PBE run on W finished: compression modulus = 306 GPa [measured: bulk modulus = 312 GPa]